First-principles data

[r2SCAN shifted to the HSE06 gap] chromium(III) nitride (CrN) in Cmcm, #63: refractive index at 589 nm (along a) = 3.85, refractive index at 589 nm (along b) = 3.80, refractive index at 589 nm (along c) = 4.92 [expt.: CrN (Fm-3m): refractive index = 1.6 (film, at 248 nm), refractive index = 2.466 (film, at 564 nm)]
[r²SCAN] BiAlSbO6 in P-31c: elastic constant (C11) = 309 GPa, elastic constant (C12) = 121 GPa, elastic constant (C13) = 105 GPa, elastic constant (C33) = 216 GPa, elastic constant (C44) = 98.8 GPa, elastic constant (C15) = 20.0 GPa
[r2SCAN+rVV10] dibasic lead sulfate (Pb₃O₂(SO₄)) in Cmcm, #63: formation energy = -1.5 eV/atom [expt.: Pb3O2(SO4) (phase not stated): formation enthalpy = -344 kcal/mol (298 K)]
[r2SCAN+rVV10] Cd₂Cs₂S₃ in C2/m, #12: field gradient Vzz (Cs) = 9.60 ×10²¹ V/m², field gradient's asymmetry (Cs) = 0.83, quadrupole coupling size (Cs) = 0.796 MHz, highest NQR line (Cs) = 0.158 MHz, field gradient Vzz (Cd) = 5.56 ×10²¹ V/m², field gradient's asymmetry (Cd) = 0.48
[r²SCAN] CaLaCuSi3 in Fmmm: bulk modulus = 83 GPa
[r²SCAN] Cr₄Nb₂Si₅ in Ibam, #72: mean Bader charge (Nb) = 0.98 e, mean Bader charge (Cr) = 0.48 e, mean Bader charge (Si) = -0.77 e
[r²SCAN] CuO₈P₂SrZn in P-1, #2: elastic constant (C11) = 167 GPa, elastic constant (C12) = 78.2 GPa, elastic constant (C13) = 63.0 GPa, elastic constant (C22) = 152 GPa, elastic constant (C23) = 66.1 GPa, elastic constant (C33) = 151 GPa
[r²SCAN] Mg₂NOSc₆ in Fm-3m, #225: shear modulus = 71.2 GPa, Young's modulus = 170 GPa, Poisson ratio = 0.19, density = 3.18 g/cm³, hydrostatic bulk modulus = 92.8 GPa, universal anisotropy index = 0.21
[r²SCAN] La₂PtRu in P4/mmm, #123: elastic constant (C11) = 160 GPa, elastic constant (C12) = 51.5 GPa, elastic constant (C13) = 70.2 GPa, elastic constant (C33) = 158 GPa, elastic constant (C44) = 13.0 GPa, elastic constant (C66) = 11.9 GPa
[r²SCAN] Ca3Rh2Zn9 in Immm: electrons per atom (filled shells, Rh 4d) = 8.9, band centre from the Fermi level (filled shells, Rh 4d) = -2.17 eV, electrons per atom (filled shells, Zn 3d) = 10, band centre from the Fermi level (filled shells, Zn 3d) = -7.41 eV
[r²SCAN] CuGa₅Mg in P4/mmm, #123: permittivity at 633 nm (ε1) = -28, permittivity at 633 nm (ε2) = 27
[HSE06] NpO₆Sr₂Ti in C2/m, #12: theoretical least direct gap = 2.92 eV
[r²SCAN] K2LiBP2O8 in P21/c: elastic constant (C44) = 43.8 GPa, elastic constant (C55) = 33.1 GPa, elastic constant (C66) = 28.0 GPa, elastic constant (C15) = -7.3 GPa, elastic constant (C25) = -16.5 GPa, elastic constant (C35) = -2.0 GPa
[r²SCAN] Ga₃Pd₂Sr₂ in C2/m, #12: width of hyperbolic range = 0.00 eV, mean interband ε2 from 800 to 2500 nm = 29
[r²SCAN] Sr3LaNb3O12 in R3: shear modulus = 62.7 GPa, Young's modulus = 162 GPa, Poisson ratio = 0.29, density = 5.71 g/cm³, hydrostatic bulk modulus = 125 GPa, universal anisotropy index = 0.58
[r2SCAN+rVV10] BaCaCl₆Sn in P-31c, #163: volume = 32 Å³/atom